Simulation summary

| Crystal | Space group | Case | Method | Number of vacant C sites left | Number of vacant Si sites left | Number of atoms left out of place (interstitial, shifted or on another element's site) | Number of atoms that took a like atom's site | Final distance of the struck atom from its site [Å] |
|---|---|---|---|---|---|---|---|---|
| carborundum (SiC) | P6₃mc | C PKA, one simulation of a 67.5 eV primary knock-on atom with 4 bonds to Si on one of the crystallographically distinct 4H sites, supercell of 192 atoms at 0 K, launched in the [0.01 0.04 -0.05 1] direction, 69° from head-on to a bonded atom, along a line missing the silicon atom 3.1 Å ahead by 0.1 Å | r2SCAN molecular dynamics | 0.00 | 0.00 | 2 | 0.00 | 0.0 |